1. VNi2Si2 (space group I4/mmm): HSE06 c44 71.92 GPa, maximum site-projected spin moment 1.349 μB
2. BaCaSnO4 (space group Cmcm): optB88-vdW (remark: doubtful: it includes the strain energy of another functional's geometry) E_f -2.6 eV per atom
3. trigonal NbSe7TeW3 (space group P3m1): r²SCAN+D3(BJ) electronic density of states near the Fermi level (within about 0.4 eV) 0.254 states/eV per atom
4. SrCd2N2 (space group P-3m1), on the lattice of SrCa2N2: PBEsol+SOC theoretical band gap Eg 0.0 eV
5. cubic AgNaSe (space group F-43m): PBEsol (remark: without LO-TO splitting) highest phonon wavenumber at q = 0 (without LO–TO splitting) 203 cm^-1
6. cubic HfMg4O8Sn (space group F-43m): PBEsol theoretical band gap Eg 2.6 eV
7. orthorhombic strontium orthogermanate (Sr2GeO4) (space group Ama2): r²SCAN+D3(BJ)-ATM lowest zone-center optical phonon frequency (negative if imaginary) 76.68 cm^-1, average ε∞ 3.181, isotropically averaged refractive index n(λ → ∞) 1.784
8. trigonal Au9HfNb2 (space group P-3m1): r2SCAN (remark: doubtful: a missing or small moment may come from starting with too little spin, or none) lowest zone-center optical phonon frequency (negative if imaginary) -31.64 cm^-1